- MoIr3 in P63/mmc, Y substituting for Ir, 1 in 18: r²SCAN substitution energy 1.74 eV
- MnZnGa2 in P4/mmm, Al substituting for Zn, 1 in 8: r²SCAN+rVV10 (remark: doubtful) substitution energy 0.00 eV
- HfPtSi in Pnma, No. 62, aluminum-on-platinum substitution (AlPt), 1 in 8: r²SCAN+rVV10 (remark: doubtful: it includes the strain energy of another functional's geometry) substitution energy 2.08 eV
- Zn2Si2As3Sb in C2, Bi substituting for Sb, 1 in 4: PET-MAD-S 1.6+D3(BJ) (machine-learned potential) substitution energy 0.55 eV
- SrAg<sub>3</sub>Al<sub>2</sub> in P6/mmm, No. 191, palladium-on-silver substitution (PdAg), 1 in 18: GGA-PBEsol substitution energy -1.05 eV
- Y<sub>2</sub>IrNi<sub>3</sub>As<sub>4</sub> in P-4m2, No. 115, lead-on-arsenic substitution (PbAs) (site 1 of 3), 1 in 16: GGA-PBEsol substitution energy 1.97 eV
- stannite-type Cu<sub>2</sub>ZnSnS<sub>4</sub>, phosphorus-on-tin substitution (PSn), 1 in 4: PET-OMat-S (machine-learned potential) substitution energy 1.67 eV
- 6R-TaSe<sub>2</sub>, phosphorus-on-selenium substitution (PSe) (site 1 of 4), 1 in 16: rVV10 substitution energy 0.67 eV